Calculated properties

Q: What does hybrid DFT (HSE06) give for TlMo₃Te₃ (P6₃/m)?
A: The computed band gap is 0.00 eV.

Q: What does r²SCAN+U give for BaMn(SO₄)₂ (C2/m)?
A: The nearest neighbours (S–O) is 1.46 Å, the nearest neighbours (Mn–O) is 2.11 Å and the nearest neighbours (Ba–O) is 2.74 Å.

Q: What does DFT (r2SCAN) give for HfPt2Cu (P4/mmm)?
A: The absorption of a small sphere in water (400 to 700 nm) is 12 μm²/μm³ and the absorption of a small sphere in water (700 to 1350 nm) is 6.0 μm²/μm³.

Task: estimate the DFT (r2SCAN) result for Ho₃Ag₃Ga₈ (Immm).
Answer: mean Bader basin volume (Ho) 17.1 Å³, mean Bader basin volume (Ag) 19.4 Å³ and mean Bader basin volume (Ga) 18.7 Å³